Computed values

- ferroelectric Pca2_1 ZrO₂(001) film sandwiched between Ti-terminated TiN(111) electrodes under short-circuit conditions, 8 cation planes thick, rock-salt TiN strained to fit the film, abrupt single-domain model, polarization counted from cubic fluorite, with 1/2 O added and 1/2 H added for each outermost cation at its top interface, polarized toward the top interface, planes counted from the interface that the polarization points away from: r2SCAN+rVV10 (remark: not checked against measurements) average Bader charge of the cations in cation plane 1 2.22 e, average Bader charge of the cations in cation plane 2 2.67 e, average Bader charge of the cations in cation plane 3 2.68 e, average Bader charge of the cations in cation plane 4 2.68 e, average Bader charge of the cations in cation plane 5 2.68 e, average Bader charge of the cations in cation plane 6 2.68 e
- orthorhombic (Pca2_1) Hf₀.₅Zr₀.₅O₂(001) ferroelectric capacitor with Mo(110) electrodes at zero bias, 8 cation monolayers, chemically ordered alloy, epitaxially strained bcc Mo, ideal abrupt monodomain, nonpolar reference cubic fluorite, P up from the bottom to the top electrode, single interstitial H between cation planes 3 and 4 (from the bottom), one per 79 Å² of cell area, charge-neutral, planes counted from the interface P points away from (the bottom): r2SCAN+rVV10 (remark: not checked against measurements) average Bader charge of the cations in cation plane 1 2.43 e, average Bader charge of the cations in cation plane 2 2.67 e, average Bader charge of the cations in cation plane 3 2.67 e, average Bader charge of the cations in cation plane 4 2.67 e, average Bader charge of the cations in cation plane 5 2.67 e, average Bader charge of the cations in cation plane 6 2.67 e